Simulation summary

A V_Ge⁰ center in Pt4Pd5Ge4 (P-1) (supercell size: 26 atoms) was studied in HISS, where its density of states within about 0.4 eV of the Fermi level equals 0.299 states/eV per atom.

Within DFT-HSE06, a (100)-cut slab of Mg2Zn2Al (≈13-Å-thick layer with the outermost Mg substituted by Pb, indices in the ordered crystal's lattice basis) is found to have a work function of 4.0 eV.

Within rMS-RPBEl, a (001)-cut slab of LaAlGe2 (thickness ≈ 7 Å, indices referred to the ordered cell) is found to have a density of states within about 0.2 eV of the Fermi level of 0.337 states/eV per atom.

Within DFT-PBEsol, TaIrO4 (C2/m) is found to have a bulk modulus of 204 GPa.

Within rVV10, a sheet of CaSn2Br6 (C2/m) (1 layer) (remark: doubtful) is found to have a hole mass (harmonic mean over directions) of 1.727 m_e.

Within DFT-PBEsol, CoPt (R3m) is found to have a density of states within about 0.4 eV of the Fermi level of 1.148 states/eV per atom, a spin polarisation near the Fermi level of -47.69 % and a largest spin moment on one atom of 1.931 μB. When CoPt (CuAuI type, P4/mmm) is measured, the ordered moment is 1.6 μB (for Co, ordered).

A Ga_Nb center in L10 NbIr (substituted fraction x = 1/16) was studied in rev-vdW-DF2 (remark: doubtful: it includes the strain energy of another functional's geometry), where its substitution energy equals 0.4 eV.

A V_Pd⁰ center in BaPd4BiP2 (P4/mmm) (32-atom host supercell, chemical potentials taken from the elemental phases) was studied in DFT-PBEsol, where its formation energy equals 0.9 eV.

The (11-20) surface of BaLaAu2Sn2 (P-3m1) (film 7.2 angstroms in thickness) was studied in DFT-r2SCAN, where its work function equals 3.7 eV.

Within DFT-r2SCAN, O substituting for F (site 3 of 3) in SrGaF5 (C2/c) (1 in 20) is found to have a lattice constant a of 9.282 Å, a lattice constant b of 6.655 Å, a lattice constant c of 7.787 Å, a mean distance from the doped site to its nearest neighbour of 1.864 Å and a change in volume per atom of 0.526 %.

A V_B⁰ center (site 1 of 3) in UWB4 (Cmmm) (supercell size: 24 atoms) was studied in DFT-r2SCAN (remark: doubtful), where its net spin moment of the cell equals 6.628 μB.

Within DFT-r2SCAN, Al6As5Se (C2/m) is found to have a volume of 18 Å³ per atom.

BaSrMg12Zn8 (P-6m2) was studied in DFT-HSE06, where its energy of mixing from BaMg6Zn4 and SrMg6Zn4 in the P-6m2 structure equals -0.411 meV/atom.

Cu substituting for Nb in NbO (Pm-3m) (1 in 12) was studied in DFT-HSE06, where its density of states within about 0.4 eV of the Fermi level equals 0.260 states/eV per atom.

Within r2SCAN+SOC, a Li_Pd center (site 1 of 2) in D022 NbPd3 (16.7% Li doping) is found to have a density of states within about 0.4 eV of the Fermi level of 0.579 states/eV per atom.

A Va_C⁰ center (next to 6 Hf) in Hf2Nb2VC5 (R-3m) (40-atom host supercell, chemical potentials taken from the elemental phases) was studied in DFT-HSE06 (remark: doubtful: it includes the strain energy of another functional's geometry), where its formation energy equals 1.9 eV.